Simulation summary

Crystal, Space group, Method, Result
Sr5Ga, #123, r²SCAN, Ga-site V_zz -2.96 ×10²¹ V/m²; electric field gradient asymmetry η at the gallium nucleus 0.00; magnitude of e²qQ/h at the Ga site 12.3 MHz; frequency of the uppermost Ga NQR line 6.13 MHz
CeEuCu4Si4, P4/mmm, r²SCAN, Eu-site V_zz 2.07 ×10²¹ V/m²; electric field gradient asymmetry η at the europium nucleus 0.00; magnitude of e²qQ/h at the Eu site 45.2 MHz; frequency of the uppermost Eu NQR line 13.6 MHz; Cu-site V_zz -1.27 ×10²¹ V/m²; electric field gradient asymmetry η at the copper nucleus 0.49
MoNi9Si2, #123, r²SCAN, Mo-site V_zz 6.22 ×10²¹ V/m²; electric field gradient asymmetry η at the molybdenum nucleus 0.00; magnitude of e²qQ/h at the Mo site 3.31 MHz; frequency of the uppermost Mo NQR line 0.992 MHz; Si-site V_zz 0.18 ×10²¹ V/m²; electric field gradient asymmetry η at the silicon nucleus 0.00
Li3Y3TiTe8, #166, r²SCAN+rVV10, Li-site V_zz 0.01 ×10²¹ V/m²; electric field gradient asymmetry η at the lithium nucleus 0.93; magnitude of e²qQ/h at the Li site 0.0095 MHz; frequency of the uppermost Li NQR line 0.0054 MHz; Y-site V_zz -0.75 ×10²¹ V/m²; electric field gradient asymmetry η at the yttrium nucleus 0.59